Calculated properties

(110)-oriented Cd<sub>3</sub>Se<sub>2</sub>Te surface (Cmc2<sub>1</sub>, #36), 8.7 Å thin film / PBEsol / surface energy 0.26 J/m2
TaNbW2O8 (Cmm2), (010) surface, 3.5 Å film / PBEsol / surface energy 1.28 J/m2